DFT results

Q: What does r²SCAN+rVV10 give for CuCd2Cl6 [C2/m]?
A: The convex hull distance ΔE_hull is 37 meV/atom, the energy of cohesion is 2.81 eV per atom and the crystal density is 3.97 g/cm³.